Simulation summary

r2SCAN meta-GGA predicts that La$_{2}$Rh$_{2}$Al (C2/c) has an Al-site V$_{zz}$ of -1.69 ×10²¹ V/m², a η$_{Q}$(Al) of 0.42, an Al NQCC (absolute value) of 5.97 MHz and a max. NQR freq. (Al) of 1.74 MHz.
r2SCAN meta-GGA predicts that Zr4PtCu (Cmmm) has a Cu-site V$_{zz}$ of -4.58 ×10²¹ V/m², a η$_{Q}$(Cu) of 0.05, a Cu NQCC (absolute value) of 24.3 MHz and a max. NQR freq. (Cu) of 12.2 MHz.
r²SCAN+rVV10 predicts that RbBiZnS$_{3}$ (P2$_{1}$/m) has a Rb-site V$_{zz}$ of -2.08 ×10²¹ V/m², a η$_{Q}$(Rb) of 0.72, a Rb NQCC (absolute value) of 6.70 MHz, a max. NQR freq. (Rb) of 3.63 MHz, a Bi-site V$_{zz}$ of -16.4 ×10²¹ V/m² and a η$_{Q}$(Bi) of 0.25.
r2SCAN meta-GGA gives RbMnZnH$_{6}$ (P$\bar{6}$m2) a Rb-site V$_{zz}$ of -2.74 ×10²¹ V/m², a η$_{Q}$(Rb) of 0.00, a Rb NQCC (absolute value) of 8.84 MHz, a max. NQR freq. (Rb) of 4.42 MHz, a Mn-site V$_{zz}$ of -8.43 ×10²¹ V/m² and a η$_{Q}$(Mn) of 0.00.
r²SCAN+rVV10 gives BaAg$_{2}$GeSe$_{2}$S$_{2}$ (C2) a S-site V$_{zz}$ of 12.7 ×10²¹ V/m², a η$_{Q}$(S) of 0.67, a S NQCC (absolute value) of 21.3 MHz and a max. NQR freq. (S) of 11.4 MHz.
r2SCAN meta-GGA gives Hf3NbV8 (R3m) a Nb-site V$_{zz}$ of -0.85 ×10²¹ V/m², a η$_{Q}$(Nb) of 0.00, a Nb NQCC (absolute value) of 6.54 MHz and a max. NQR freq. (Nb) of 1.09 MHz.
r²SCAN+U predicts that Ca$_{2}$HfVO$_{6}$ (C2/m) has a Ca-site V$_{zz}$ of -2.06 ×10²¹ V/m², a η$_{Q}$(Ca) of 0.30, a Ca NQCC (absolute value) of 2.03 MHz, a max. NQR freq. (Ca) of 0.431 MHz, a Hf-site V$_{zz}$ of 10.8 ×10²¹ V/m² and a η$_{Q}$(Hf) of 0.73.
r²SCAN+rVV10 gives NiCrSe$_{4}$ (P2/m) a Ni-site V$_{zz}$ of 1.79 ×10²¹ V/m², a η$_{Q}$(Ni) of 0.07, a Ni NQCC (absolute value) of 7.02 MHz, a max. NQR freq. (Ni) of 3.51 MHz, a Cr-site V$_{zz}$ of 0.98 ×10²¹ V/m² and a η$_{Q}$(Cr) of 0.07.
r2SCAN meta-GGA predicts that AgSc(SeO$_{4}$)$_{2}$ (R$\bar{3}$) has an Ag-site V$_{zz}$ of 2.44 ×10²¹ V/m², a η$_{Q}$(Ag) of 0.00, a Sc-site V$_{zz}$ of -1.12 ×10²¹ V/m², a η$_{Q}$(Sc) of 0.00, a Sc NQCC (absolute value) of 5.94 MHz and a max. NQR freq. (Sc) of 1.27 MHz.
r2SCAN meta-GGA predicts that KNaC$_{2}$ (Pnma) has a K-site V$_{zz}$ of -1.14 ×10²¹ V/m², a η$_{Q}$(K) of 0.07, a K NQCC (absolute value) of 1.67 MHz, a max. NQR freq. (K) of 0.834 MHz, a Na-site V$_{zz}$ of -0.42 ×10²¹ V/m² and a η$_{Q}$(Na) of 0.23.
r2SCAN meta-GGA predicts that TiTa14Ru (Cmmm) has a Ti-site V$_{zz}$ of 2.61 ×10²¹ V/m², a η$_{Q}$(Ti) of 0.44, a Ti NQCC (absolute value) of 15.6 MHz, a max. NQR freq. (Ti) of 3.27 MHz, a Ru-site V$_{zz}$ of 0.86 ×10²¹ V/m² and a η$_{Q}$(Ru) of 0.54.
r2SCAN meta-GGA predicts that NaBaAsF$_{6}$ (P312) has a F-site V$_{zz}$ of 7.51 ×10²¹ V/m² and a η$_{Q}$(F) of 0.13.